First-principles data

With r2SCAN shifted to the HSE06 gap, we obtain for RaNb2O6 in P2_1/c, No. 14 a refractive index n along [010] at λ = 589 nm of 2.16, a nc(589 nm) of 2.16 and a refractive index at 589 nm normal to the bc plane of 2.25.

Calculations on the 121Sb Mössbauer spectrum of YScSbTe in R3m with r2SCAN+rVV10 yield a Sb isomer shift relative to InSb of 1.50 mm/s, a signed quadrupole coupling constant (QCC) of Sb of -0.99 mm/s, a Vzz at the Sb nucleus of 2.25 ×10²¹ V/m² and an antimony electric field gradient (EFG) asymmetry parameter of 0.00.

With r2SCAN+rVV10, we obtain for Ba2Sr2Sb2S in I4/mmm, No. 139 an effective mass of electrons of 0.31 m_0.

Calculations on Y6C3S in P2_1/m, No. 11 with r2SCAN meta-GGA yield a magnetization of 0.008 T and an electron spin polarisation at εF of -27 %.